DFT results

| crystal | space group | case | functional | remark | isotropic ¹⁴N hyperfine coupling a [MHz] | axial ¹⁴N hyperfine coupling b (A∥ = a + 2b) [MHz] |
|---|---|---|---|---|---|---|
| wurtzite AlN | P63mc | Ga on Al's site next to Zn on Al's site, charge +1, spin 1, about Cs symmetry, nucleus: N with 3 Al at 1.87 to 1.91 Å and 1 Zn at 1.93 Å, 3.27 Å from the atom with the most spin, mean of 2 alike | r2SCAN on HSE06 geometries | in a test radical the isotropic part was over 25% off the all-electron value | 4.13 | 3.34 |